DFT results

Compound; Symmetry; Method; Remark; ΔH_f [eV/atom]
trigonal Cu2GaO4Sc; P-3m1; r²SCAN+D3(BJ)-ATM; -; -2.0
rhombohedral SSb3ScTe5; R3m; HSE06; doubtful: it includes the strain energy of another functional's geometry; -0.4
K2CdSnBi2; P3m1; optB86b-vdW; -; -0.2
monoclinic Ag3BiS4; C2/m; r2SCAN; -; -0.2
CsK2AsO4; I-42m; MACE-MPA-0 (machine-learned potential); -; -1.8
orthorhombic BiInS3; Cmc21; r²SCAN+rVV10; doubtful: it includes the strain energy of another functional's geometry; -0.6
orthorhombic AgPbS2SeY; Cmcm; r2SCAN; -; -1.2
cubic CuHfInPt; F-43m; PET-OMat-S (machine-learned potential); -; -0.6